* RbSrSb in P4/nmm, substitutional Si impurity at the Sb site (Si_Sb), 1 in 8: DFT-HSE06 calculated widest gap near the Fermi level 0.837 eV, calculated gap between filled and empty levels 0.837 eV, net spin moment of the cell 1 μB, largest spin moment on one atom 0.178 μB
* TeSe5 in C2: DFT-PBEsol (remark: doubtful: the gap is so narrow that the bands may be inverted) hole mass (harmonic mean over directions) 0.170 m_e
* Zr2TaSe6 in C2/m, ultrathin sheet, 2 layers: mBEEF density of states within about 0.2 eV of the Fermi level 0.331 states/eV per atom
* NbNi2 in I4/mmm, (001) surface plane, 7.8 Å film: DFT (LDA) work function 5.33 eV
* Zr4RhGe in I422, (100) surface, 6.5 Å film: HISS+SOC (remark: doubtful: it includes the strain energy of another functional's geometry) surface energy 2.12 J/m²
* Ga3Al5N4P4 in Pm, neutral Ga vacancy (V_Ga) (next to 3 N), 32-atom cell, from the pure elements: r²SCAN+D3(BJ) (remark: doubtful: it includes the strain energy of another functional's geometry) formation energy 4.19 eV
* RuIr2Cu2Al4 in C2, substitutional Co impurity at the Ru site (Co_Ru), 1 in 4: DFT-HSE06 (remark: doubtful: the cell isn't fully relaxed) substitution energy -0.47 eV
* Cu3O2F2 in P21/c, (010) surface plane, 6.0 Å film: WC net magnetic moment 0.16 μB per atom
* ScZn2Ga2 in I4/mmm, Tl substituting for Ga, 1 in 10: GAM (remark: doubtful: it includes the strain energy of another functional's geometry) substitution energy 1.88 eV
* Ti3ZnCN in P-3m1, neutral Zn-on-Ti antisite (next to 3 N), 48-atom cell: DFT-r2SCAN density of states within about 0.4 eV of the Fermi level 0.416 states/eV per atom
* CaLa2CoBi in P4/mmm, neutral La vacancy, 30-atom cell: DFT-r2SCAN mean outward shift of the defect site's first shell of neighbours 0.212 Å, largest shift of a host atom 0.254 Å
* PtNi4 in I4/m: DFT-r2SCAN net magnetic moment 0.70 μB per atom